## ZrTa (P-3m1, no. 164)
PBE+D3(BJ)-ATM+SOC results
remark: without LO-TO splitting
top optical phonon: 193 cm-1

## LuV2Zn9 (I41/amd)
DFT-PBE results
net moment: 0.00 μB/atom

## Hf2Zr3O10 (C2/m)
SevenNet-l3i5 (machine-learned potential) results
remark: without LO-TO splitting
top optical phonon: 628 cm-1

## CrOsO6 (P4/mbm, no. 127), +1% biaxial strain in the (001) plane
DFT (LDA) results
density of states within about 0.4 eV of the Fermi level: 0.435 states/eV per atom